DFT results

surface reaction SiHCl3_ads → SiHCl2_ads + Cl_ads on single-crystal Rh(100) / optB88-vdW//rev-vdW-DF2 (remark: not checked against measurements) / reaction energy (each species adsorbed separately) -1.89 eV
the reaction CHCHCCH* + O* → CHCCHC* + OH* on Ir(100) / RPBE//rev-vdW-DF2 (remark: not checked against measurements) / reaction energy (each species adsorbed separately) 0.14 eV